formula	space group	theory	remark	result
BaSrFe4O8	P-31m	r2SCAN+U	-	net magnetic moment 0.00 μB per atom
Ti5O2	C2/c	r2SCAN meta-GGA	-	volume 12.9 Å³ per atom
SrHfP2	R-3m	r2SCAN meta-GGA	-	bulk modulus 83 GPa
Mo2Cr21C6	Fm-3m	r2SCAN meta-GGA	the magnetic order is undecided	largest atomic moment 2.29 μB; magnetisation 0.05 T; size of the spin polarisation at Fermi level 1 %; lead of parallel spins over the best other order -10 meV per magnetic atom